Computed values

Formula; Space group; Case; Theory; Remark; Result
Zn₄RhIrCa₂; Amm2, no. 38; -; DFT-LDA; -; mean atomic volume 17.1 Å³ per atom
silver astatide; F4̄3m, no. 216; (110) facet, 11.7 Å thick film; optB86b-vdW; doubtful: the cells may differ in a second way, such as a distortion that only some of them made, so their differences needn't come from the stated change; calculated direct band gap 0.902 eV